DFT results

- cubic BN (F-43m) with Si on 6.25% of the B sites (5.3×10²¹ cm⁻³), periodic array of neutral dopants, at the undoped r2SCAN lattice, site symmetry -43m: r²SCAN (remark: not checked against measurements) mean nearest-neighbor distance of Si 1.685 Å, displacement of Si from the lattice site 0.00 Å, mean nearest-neighbor distance of the replaced atom in the undoped host 1.563 Å